DFT results

At the PBE level, NiCoSrBaO5 (space group Pmmm, orthorhombic) shows a mean distance from Ba to its 10 nearest neighbours of 2.770 Å.